DFT results

Ca4Ag4Bi4Ge4(OH)3Se14Cl in P-1, No. 2 / r2SCAN+rVV10 / ionisation energy of a free-standing layer: 2.53 eV / vacuum-level shift from one side of a freestanding layer to the other: 0.00 eV / calculated bandgap difference ΔEg (isolated layer minus bulk crystal): 0.01 eV / net magnetic moment per unit area of a freestanding monolayer: 0 μB per nm² / exfoliation energy: 23.6 meV/Å²
1T-ZrTe2 in P-3m1 / r2SCAN+D4 / ionisation energy of a free-standing layer: 4.95 eV / vacuum-level shift from one side of a freestanding layer to the other: 0.00 eV / calculated bandgap difference ΔEg (isolated layer minus bulk crystal): 0.00 eV / net magnetic moment per unit area of a freestanding monolayer: 0 μB per nm² / exfoliation energy: 16.0 meV/Å²
AlSi12C12NH in P-3m1, No. 164 / r2SCAN+rVV10 / ionisation energy of a free-standing layer: 1.62 eV / calculated monolayer Eg,dir − Eg: 0.82 eV / calculated bandgap difference ΔEg (isolated layer minus bulk crystal): 0.08 eV
Pb11In6SnTe12I6 in Cm, No. 8 / r2SCAN+rVV10 / ionisation energy of a free-standing layer: 4.14 eV / vacuum-level shift from one side of a freestanding layer to the other: 0.04 eV / calculated bandgap difference ΔEg (isolated layer minus bulk crystal): 0.74 eV / net magnetic moment per unit area of a freestanding monolayer: 0 μB per nm² / exfoliation energy: 25.8 meV/Å²
Ti15S28 in P312, No. 149, orbitals: S Ti / r2SCAN+rVV10 / ionisation energy of a free-standing layer: 5.67 eV / vacuum-level shift from one side of a freestanding layer to the other: 0.00 eV / calculated bandgap difference ΔEg (isolated layer minus bulk crystal): 0.00 eV / net magnetic moment per unit area of a freestanding monolayer: 0 μB per nm² / exfoliation energy: 18.7 meV/Å²